Computed values

Within DFT-HSE06, Ba,W-codoped polar orthorhombic HfO2 (Pca2₁) with 3.12% Ba and 3.12% W on the cation sites (fully relaxed Hf30BaWO64 supercell, one special quasi-random structure) (remark: not checked against measurements) is found to have a lattice constant a of 5.280 Å, a lattice constant b of 5.059 Å and a lattice constant c of 5.091 Å. Within r2SCAN+rVV10 + harmonic transition-state theory on rescaled rev-vdW-DF2 geometries and vibrations, C diffusion into the Al-terminated Al3Ta(110) surface (C areal density 1.4 nm⁻², from the energetically preferred site in the top 2.15 Å to that 2.15–5 Å below the surface) (remark: not checked against measurements; a whole plane shifted sideways, so it may depend on the slab's size; a lower route may have been missed) is found to have a log10 of the rate constant in s⁻¹ (200 °C) of -15.2, a log10 of the rate constant in s⁻¹ (300 °C) of -10.2 and a log10 of the rate constant in s⁻¹ (400 °C) of -6.8. The reaction Hf(acac)4* → Hf vacancy + Hf(acac)4(g) at a top Hf atom (originally bonded to 6 F) on amorphous HfOF2 (a-HfOF2) (lateral cell area of 1.39 nm²) was studied in r2SCAN+rVV10 (remark: not checked against measurements; a state may be metastable; crowded by its periodic images; one site of one small amorphous model), where its desorption energy of the etch product equals 3.40 eV. Within dielectric-dependent range-separated hybrid r2SCAN, CO_S in free-standing monolayer 1T-SnS2 (remark: a charge is only barely stable) is found to have a highest stable charge of 2 e and a lowest stable charge of -2 e. Within DFT-HSE06, Pt_Ta in ferroelectric LiTaO3 (remark: spin-orbit coupling matters here, and is left out; less sure for a partly filled d or f shell; the carriers may be the host's own; a charge may not be stable; the host's gap is unsure) is found to have a transition level above valence band (+3/+2) of 0.57 eV and a transition level below conduction band (+3/+2) of 4.86 eV. the reaction Ti(N(CH3)2)2Cl2* → Ti(N(CH3)2)Cl2* + N(CH3)2* on Al-terminated Al3Ti(110) precovered with 17.9 Ti per nm² (simulation cell of 1.4 nm² in the surface plane) was studied in r2SCAN+rVV10//rev-vdW-DF2 (remark: the same calculation in rev-vdW-DF2 missed its lab check on clean surfaces' barriers; the surface itself rearranges; may include the slab's own magnetism; the program warned about an electronic state), where its energy of the transition state less that on the clean surface, both relative to the gas equals -4.33 eV. the uncharged aqueous species [RuO2(C2O4)(H2O)] (trigonal bipyramidal, triplet, ligand bound by 2 carboxyl O; ligand, in any protonation state: oxalate) was studied in ωB97M-V/SMD//B3LYP-D4 with 12 explicit outer waters, where its total intrinsic atomic orbital charge on the outer waters equals 0.24 e. Within HSE06-D3(BJ)//r2SCAN+rVV10, the etch step (*Ge)2(*SiCl)GeCl → (*Ge)2GeCl2 + *Si (Cl moving from its neighbour; once the site has reacted with 1 Cl2) on bare p(2×2)-reconstructed Si0.5Ge0.5(100) with buckled dimers (periodic slab with a lateral area of 1.22 nm²) (remark: not checked against measurements; one random arrangement of the alloy; other bonds change too; the product isn't quite the equation's) is found to have a reaction energy of 0.36 eV. Within PBEsol ΔSCF on r2SCAN+rVV10 geometries, a C atom (bonded to H and 2 N; C-N 1.33 to 1.35 Å) of intact adsorbed 1,2,4-triazole on (-111)-oriented monoclinic ZrO2 after surface hydroxylation (4.5 × 10¹⁴ OH/cm² in bridging sites) (surface coverage 0.75 nm⁻²) (remark: not checked against measurements) is found to have a core-level C 1s binding-energy shift (relative to C bonded to H and 2 N in gaseous triazole, 1.32 and 1.36 Å from its heavy neighbours) of -0.89 eV. Within r2SCAN+rVV10, polar orthorhombic (Pca21) Hf0.25Zr0.75O2 with Ba on 3.12% of the cation sites and compensating vacancies on 1.56% of the O sites (stress-free, one quasi-random Zr24Hf7BaO63 cell, single domain, axis 1 the long one and 3 along the polarization as counted from fluorite) is found to have a clamped-ion piezoelectric constant e33 of 0.60 C/m², an internal-strain part of the piezoelectric constant e33 of -2.18 C/m² and a clamped-ion elastic constant C33 of 414 GPa. Within DFT-r2SCAN, Bi on Ni's site in NiAl (Pm-3m) (remark: not checked against measurements; may not be converged with the cell's size) is found to have a solution energy (against bulk Bi and bulk Ni) of 5.68 eV. the step 1,3-cyclohexadiene* → cyclo[CH2CHCHCHCHCH]* + H* on Rh(111) bearing a precoverage of 9.9 F atoms per nm² (1.01 nm² cell, chd: 1,3-cyclohexadiene) was studied in optB88-vdW//rev-vdW-DF2 (remark: the same calculation in rev-vdW-DF2 missed its lab check on clean surfaces' barriers; any barrier to entering the layer is left out), where its energy of the transition state relative to the gas-phase reactant equals -2.40 eV. An O atom (neighbours Zn at 1.92 Å (which has 4 O), Zn at 2.01 Å (4 O), In at 2.22 Å (5 O), In at 2.27 Å (6 O)) in In-Zn-O in the amorphous phase (In:Zn at. ratio 1:1) (quenched sample no. 7, free of defects, convolved with a 1 eV broadening function, energies calibrated on the observed peak of ZnO) was studied in LAK with a full core hole on r2SCAN geometries (remark: not checked against measurements; a learned potential made the glass), where its peak cross-section of the O K-edge absorption (1st of 3 peaks) equals 0.83 Mb, its peak cross-section of the O K-edge absorption (2nd of 3 peaks) equals 0.96 Mb and its peak cross-section of the O K-edge absorption (3rd of 3 peaks) equals 0.52 Mb. A metal with a share of the trapped electrons at an O vacancy holding one H (charge -1; with two electrons trapped on metals) in Ga-Zn-O in the amorphous phase (Ga:Zn at. ratio 1:1) was studied in HSE06 ΔSCF on r2SCAN geometries (remark: not checked against measurements; a learned potential made the glass; some sites include a lasting rearrangement of the glass), where its scatter (1σ) of the core-level Ga 2p binding-energy shift (over 29 sites where that is Ga) equals 0.30 eV. The band of the Ta-O stretch of OH bonded to Ta (one mode per cell) at the reacting site after the step Ta-O-H* + HfCl4 → Ta-O-HfCl3* + HCl (earlier: TaCl5 binds at O-H and loses Cl as HCl, then H2O replaces the grafted group's Cl with OH, releasing HCl (four times)) on α-cristobalite SiO2(101) with 4.9 single silanols per nm² (1.6 nm² cell) was studied in rev-vdW-DF2 (remark: such values missed their lab check in r2SCAN+rVV10; the product may have lower forms; less sure, as it couples to atoms that were held), where its harmonic wavenumber equals 739 cm-1. An O atom (bonded to 1 Ga and 2 Zn; 3.37 Å from the defect) at an O vacancy (charge +2; the missing O was bonded to 2 In, 1 Ga and 1 Zn; nearest metals In at 2.4 Å, In at 2.5 Å, Ga at 2.6 Å, Zn at 2.9 Å and Zn at 3.0 Å) in amorphous In-Ga-Zn oxide (In:Ga:Zn = 3:2:1) was studied in HSE06 on r2SCAN geometries (remark: such values missed their lab check; a learned potential made the glass), where its quadrupole coupling C_Q of ¹⁷O equals 5.33 MHz.